DFT results

DFT (PBEsol) run on Co2HfNi2Pt [Imm2], 1/1 superlattice finished: mean distance from Co to its 6 nearest neighbours = 2.352 Å
DFT (PBEsol) run on Ba2CoMg4Pt [Amm2], 1/1 superlattice finished: mean distance from Co to its 6 nearest neighbours = 2.724 Å